First-principles data

rev-vdW-DF2 gives an adlayer of CH3C on Mo(111) (1.2 nm² cell) (remark: a forced packing, past saturation) an average formation energy per adsorbate at a coverage of 11.6 nm⁻², relative to gas-phase CH4 and H2 of 2.05 eV.